Computed values

| Crystal | Space group | Case | Method | Remark | Electron work function W, mean of the top and bottom sides [eV] |
|---|---|---|---|---|---|
| Nb | Im-3m | free-standing 0.7 nm thick (110) film, 3 atomic layers, with 6.4 O atoms/nm² adsorbed in an ordered layer on the top face | PBEsol on rescaled r2SCAN geometries | this method missed its lab check on elements' work functions | 4.73 |